When the Ru-Ru pair (Ru on Al's site) in Al [Fm-3m] (108-site supercell, 4.83 Å apart, on lattice sites 4.88 Å apart, sharing 2 host neighbours) is calculated with r2SCAN meta-GGA, the change in relaxation volume upon pair formation is 1.5 Å³, the largest displacement among the host lattice atoms is 0.08 angstrom, the Ru Bader charge is -3.21 e, the closest Ru-Al contact is 2.74 angstrom and the offset Δr(Ru) from the lattice site is 0.03 angstrom.
We ran r²SCAN + T-matrix and Boltzmann transport on Si_Hf in m-hafnium dioxide (charge q = 0, with off-site relaxation of Si, n_def = 1×10²⁰ cm⁻³, avg. over directions) (remark: this method missed its lab check; the host's anharmonic force constants fit less well than usual) and found that its relative lowering of the 300 K lattice thermal conductivity is 26 % and its Δ(1/κ) at 300 K is 26 m K/kW.
When a C atom (in C6H16N, which has no bond to the surface; bonded to 3 H and C; one of 3 alike) of reacted NEt3 (turned into C6H16N (with H from the slab, with no bond to the surface)) on H_fcc/Ru(0001) at θ_H = 1 (areal coverage of 0.99 per square nanometer) is calculated with r²SCAN+rVV10 (remark: other products may be lower), the carbon–hydrogen bond length is 1.09 angstrom, the d(C–C) is 1.51 angstrom and the height h above the top non-H atom of the adsorbate-free slab is 3.9 angstrom.
When wurtzite-structure GaN with 16.7% of its cation sites occupied by Gd ((0001) film, εxx = εyy = +2%, single SQS cell (Ga40Gd8N48), lowest unconstrained switching pathway found, 48 f.u. switched) is calculated with HSE06 on r²SCAN+rVV10 geometries (remark: not checked against measurements), the energy barrier to polarisation reversal, ΔEb is 75.7 meV per formula unit.
When [Co(H2O)6]³⁺(aq) + Cl⁻(aq) ⇌ [CoCl(H2O)5]²⁺(aq) + H2O is calculated with r²SCAN-D4/SMD//B3LYP-D4 with 12 explicit outer waters (remark: the same calculation in ωB97M-V/SMD missed its lab check; the method's mean absolute error on like measurements is 1.9 log units), the log10 of the association constant at 25 °C is 1.0.
When the band of the rock of CH3 bonded to O (4 modes per cell) at the reacting site after the step O-H* + Si(nPr)(OMe)3 → O-Si(nPr)(OMe)2* + MeOH on alpha-cristobalite SiO2 (101) surface carrying 4.9 × 10¹⁴ single silanols/cm² (simulation cell of 1.6 nm²) is calculated with r²SCAN+rVV10 (remark: not checked against measurements; the product may have lower forms), the IIR per cell (E ⊥ surface) is 4.0 km/mol.
We ran LC-ωPBE-D3(BJ)/SMD//B3LYP-D4 with no outer waters on the aqueous conversion of [Co(OH)2(H2O)4] (octahedral, quartet) to [Co(OH)2(H2O)2] (tetrahedral, quartet) (any H2O consumed or released counted as liquid water) (remark: not checked against measurements) and found that its standard-state Gibbs free energy change (25 °C) is -25.3 kJ/mol.
When Be_Si in c-elemental silicon is calculated with r2SCAN meta-GGA (remark: the spin is unsure), the unpaired electron count at charge -1 is 1, the unpaired electron count at charge -2 is 0.0 and the μ_Be in the PAW sphere at defect charge state q = -1 is 0.06 Bohr magnetons.
We ran r²SCAN on HSE06 geometries on F_As in zinc-blende gallium monoarsenide (charge +1, spin 1/2, about Cs symmetry, nucleus: F with 2 Ga at 2.04 to 2.05 Å, part of the defect, 3.13 Å from the atom with the most spin) (remark: this charge is never the stable one) and found that its ∫(ρ↑ − ρ↓) dV over the atom's Voronoi cell is 0.075 electrons.
We ran optB88-vdW//r²SCAN+rVV10 on the reaction O-H* + Hf(NMe2)4 → O-Hf(NMe2)3* + HNMe2 (Hf(NMe2)4 = tetrakis(dimethylamido)hafnium) at a full inhibitor layer of aniline (bound by aniline + OH* → C6H6N* + H2O; 2.7 per nm²) on amorphous MoO3 slab with a surface OH density of 4.1 per nm², modeling the native oxide on molybdenum (supercell area of 1.46 nm²) (remark: not checked against measurements; one patch of a glass that a learned potential made) and found that its energy of the adsorbed products relative to the separated reactants is -3.16 eV.
When the gas-phase ligand exchange SiH3N(CH3)2 + Al(C2H5)3 → SiH3CH2CH3 + Al(N(CH3)2)(C2H5)2 is calculated with ωB97X-D3(BJ), the length of the new silicon–carbon bond in the first reaction product is 1.87 angstrom, the Mayer bond order of the new Si-C bond in the first product is 1.06, the Hirshfeld stockholder charge on the first product's silicon atom is 0.30 e, the Al–N internuclear separation for the new bond in the second-listed product is 1.78 angstrom, the Mayer bond index for the Al-N bond formed in the second product is 1.15 and the Al Hirshfeld charge (product 2) is 0.55 e.
When a C atom (in CH3S; bonded to 3 H and S) of reacted MeSH (split into CH3S (on Mo) and H (on Mo)) on bare Mo(110) (coverage 0.89 per nm²) is calculated with r²SCAN on r²SCAN+rVV10 geometries (remark: other products may be lower), the Bader atomic charge q(C) in the electronic ground state is -0.12 e, the final-state Bader charge of C, including the core-hole charge is -1.09 e and the gain in QTAIM electron population of the adsorbate due to the core hole (exaggerates the charge transfer) is 0.72.
When a bilayer of WSSe (S-W-Se from the bottom) in AbA BcB stacking (registry given bottom first, anions in caps) is calculated with DFT-LDA (remark: not checked against measurements), the interlayer distance between facing atomic planes is 2.972 angstrom, the change in electrostatic potential from the bottom vacuum to the top vacuum is 1222.0 mV, the ω_shear (rigid layers) is 19.2 1/cm and the interlayer breathing mode of rigid layers is 28.0 1/cm.
We ran CCSD(T)//PBE0-D3(BJ) on the gas-phase reaction Al(N(CH3)2)(CH3)2 → Al(CH3) + N(CH3)3 (remark: not checked against measurements) and found that its reaction enthalpy at 298 K is 254.5 kJ/mol.
When interstitial Cl diffusion in θ-aluminium oxide [C2/m] (path: the lowest for long-range travel along one line, charge -1) is calculated with DFT (PBEsol) (remark: not checked against measurements), the migration energy is 0.37 eV, the ΔVm (> 0 if the migration barrier rises under compression) is 1.8 Å³, the biaxial strain sensitivity of the activation energy for migration, (001) plane, tension positive is -187 meV/% and the dE_m/dε (uniaxial stress ∥ [100], tensile ε > 0) is -177 meV/%.
We ran optB88-vdW//rev-vdW-DF2 on F atom transfer from adsorbed SiF3 to the Si-terminated C54-TiSi2(111) surface, leaving SiF2* (remark: not checked against measurements) and found that its reaction energy with each species adsorbed separately is 0.51 eV.
When BCl3 on an otherwise clean Ta(110) surface (molecular adsorption, coverage 0.81 nm⁻²) is calculated with r²SCAN+rVV10 (remark: at best metastable, as a reacted form is lower in r2SCAN+rVV10), the adsorption-induced deformation energy of the surface is 0.42 eV, the E_def(adsorbate) is 2.06 eV, the interaction energy between the distorted adsorbate and distorted surface is -5.04 eV, the non-local dispersion part of the adsorption energy is -0.46 eV, the change in zero-point energy upon adsorption is -0.01 eV and the highest adsorbate harmonic frequency is 565 1/cm.
When the gas-phase abstraction Zn(C2H5)2 + H → Zn(C2H4)(C2H5) + H2 is calculated with PW6B95-D3(BJ)//ωB97X-D3(BJ) (remark: the same calculation in ωB97M-V missed its lab check on activation energies), the activation enthalpy at 298 K relative to the separated reactants on the doublet surface is 14.3 kJ/mol.
When the (O_N–H_i) defect complex in wurtzite aluminium nitride (charge +1, spin 1/2, about Cs symmetry, nucleus: N with 4 Al at 1.87 to 1.90 Å, 2.33 Å from the atom with the most spin, mean of 2 alike) is calculated with r²SCAN on HSE06 geometries (remark: this charge is never the stable one), the CQ(¹⁴N) is 0.22 MHz and the ∫(ρ↑ − ρ↓) dV over the atom's Voronoi cell is 0.063 electrons.
We ran RPBE on the Σ11 (332)[1-10] symmetric tilt grain boundary in CsCl-type IrAl (remark: not checked against measurements) and found that its GB energy is 1.108 J m-2.
We ran DFT-LDA on wurtzite-structure AlN with 20.8% of its cation sites occupied by Sc (no applied stress, one quasirandom Al38Sc10N48 supercell, lowest-energy route found for polarity inversion of 48 f.u., path unconstrained) (remark: not checked against measurements) and found that its energy barrier to polarisation reversal, ΔEb is 79.3 meV per formula unit.
When gaseous SnHMe (name: hydrido(methyl)tin) is calculated with ωB97M-V without VV10//ωB97X-D3(BJ), the magnitude of the dipole moment is 0.56 D.
We ran r²SCAN+rVV10 on wurtzite-structure AlN with 8.33% of its cation sites occupied by Y (film orientation (0001), +2% biaxial strain, Al44Y4N48 simulation cell, one quasi-random structure) (remark: the same calculation in HSE06 missed its lab check) and found that its calculated bandgap (counting any defect levels) is 4.04 eV.
When tin in place of an tantalum atom in amorphous Ru50Ta50 (site-averaged) is calculated with RPBE on r²SCAN geometries (remark: not checked against measurements; a learned potential made the glass; only 2 sites gave a value; sites were chosen for an easy hop of the host's atom), the solute–vacancy binding energy for an adjacent Ta vacancy (positive = attraction) is 0.24 eV and the ΔE‡ for the hop into a neighboring Ta vacancy is 0.28 eV.